Computed values

With r2SCAN with HSE06 band edges, we obtain for the Si(O) defect in C-type La2O3 (under the most favourable growth conditions for the dopant, Δμ_Si = -0.56 eV and Δμ_O = -5.41 eV relative to the elemental phases) (remark: not checked against measurements) a formation energy E_f of the defect with charge +3 for a Fermi level at the top of the valence band of -7.61 eV, a formation energy E_f of the defect with charge +1 for a Fermi level at the top of the valence band of -0.44 eV, a formation energy E_f of the defect with charge 0 for a Fermi level at the top of the valence band of 2.65 eV, a formation energy E_f of the defect with charge -1 for a Fermi level at the top of the valence band of 7.08 eV and a formation energy E_f of the defect with charge -2 for a Fermi level at the top of the valence band of 11.21 eV. With r2SCAN with HSE06 band edges, we obtain for interstitial Ar in CaF2 (Fm-3m) (in the growth that favours it most, with chemical potentials relative to the elements of 0 eV for Ar) (remark: a lower state may be missing; not checked against measurements) a formation energy E_f of the defect with charge 0 for a Fermi level at the top of the valence band of 3.40 eV and a ΔHf (EF = E_VBM + Eg/2) of 3.40 eV. With r2SCAN with HSE06 band edges, we obtain for the Cr(Dy) defect in C-type Dy2O3 (substitutional 8a site bonded to 6 O, mean bond length at the site 2.28 Å, chemical-potential limit that minimises the formation energy, μ_Cr − μ_Cr(elemental) = -4.84 eV, μ_Dy − μ_Dy(elemental) = -7.83 eV) (remark: the guest's 4f shell is frozen; not checked against measurements) a formation energy E_f of the defect with charge +3 for a Fermi level at the top of the valence band of -1.99 eV, a formation energy E_f of the defect with charge +2 for a Fermi level at the top of the valence band of -1.38 eV, a formation energy E_f of the defect with charge +1 for a Fermi level at the top of the valence band of -0.32 eV, a formation energy E_f of the defect with charge 0 for a Fermi level at the top of the valence band of 1.48 eV, a formation energy E_f of the defect with charge -1 for a Fermi level at the top of the valence band of 6.09 eV and a formation energy E_f of the defect with charge -2 for a Fermi level at the top of the valence band of 11.71 eV. Calculations on the Bi(Sb) defect in orthorhombic Sb2Se3 (Wyckoff position 4c, coordinated by 6 Se at an average distance of 2.95 Å, most favourable growth conditions, Δμ_Bi = -0.37 eV and Δμ_Sb = 0 eV relative to the elemental phases) with r2SCAN+rVV10 with HSE06 band edges (remark: the defect may not keep this charge in a larger cell; not checked against measurements) yield a formation energy E_f of the defect with charge -1 for a Fermi level at the top of the valence band of 1.59 eV and a formation energy E_f of the defect with charge -2 for a Fermi level at the top of the valence band of 3.17 eV. With r2SCAN with HSE06 band edges + a hydrogenic model with r2SCAN's band mass, we obtain for the La(Zn) defect in ordered Mg0.25Zn0.75Se (P-43m) (chemically ordered alloy, growth conditions giving the lowest formation energy, Δμ(La) = -3.31 eV, Δμ(Zn) = -0.01 eV with respect to elemental La and Zn) (remark: not converged with the cell's size; not checked against measurements) a formation energy E_f of the defect with charge 0 for a Fermi level at the top of the valence band of 2.65 eV. With HSE06, we obtain for Ta on Zn's site in MgZnO2 (Pmc21) (an ordered alloy, with the pure elements as reservoirs) (remark: a hybrid suits this metal reservoir poorly; not checked against measurements) a formation energy E_f of the defect with charge +1 for a Fermi level at the top of the valence band of -2.37 eV. With r2SCAN with HSE06 band edges + a polaron self-interaction correction, we obtain for Zr on Ga's site in GaAl3P4 (P-43m) (an ordered alloy, in the growth that favours it most, with chemical potentials relative to the elements of -2.08 eV for Zr and 0 eV for Ga) (remark: not checked against measurements) a formation energy E_f of the defect with charge 0 for a Fermi level at the top of the valence band of 2.76 eV. With HSE06, we obtain for Ni on Li's site in ferroelectric LiTaO3 (R3c) (with the pure elements as reservoirs) (remark: a hybrid suits this metal reservoir poorly; not checked against measurements) a formation energy E_f of the defect with charge -1 for a Fermi level at the top of the valence band of 8.57 eV.